Computed values

According to r²SCAN, La1 Na1 O4 Si1 (Pnma) has a mass density of 4.53 g/cm3, an energy relative to the most stable decomposition products of 2 meV/atom and an atomisation energy per atom of 6.16 eV atom⁻¹.

According to r²SCAN+rVV10, Cs2Mn4Se5 (I4/m) has a mass density of 4.51 g/cm3, an energy relative to the most stable decomposition products of 17 meV/atom and an atomisation energy per atom of 3.79 eV atom⁻¹.

According to r²SCAN+rVV10, Mg2 Se4 Sn1 (Fd-3m) has a mass density of 4.68 g/cm3, an energy relative to the most stable decomposition products of 52 meV/atom and an atomisation energy per atom of 3.52 eV atom⁻¹.

At the DD-r²SCANH level, magnesium phosphate (Mg3(PO4)2) (P21/c) shows a difference between the lowest direct and fundamental band gaps (E_dir − Eg) in DD-r2SCANH of 0.03 eV.

At the r²SCAN level, ordered ScAs0.5P0.5 (I41/amd) shows a calculated VBM–CBM gap of 0.00 eV.

According to r²SCAN, Al7 O48 Tl1 W12 (P1) has a modulus of elasticity in shear of 34 GPa and a Young's modulus (Y) of 78 GPa.

At the r²SCAN level, Ac1 Al1 P2 (Pnma) shows a net magnetic moment μ of 0.00 μ_B/atom.

According to r²SCAN, O7 Ru1 Y3 (C2221) has a modulus of elasticity in shear of 83 GPa and a Young's modulus (Y) of 211 GPa.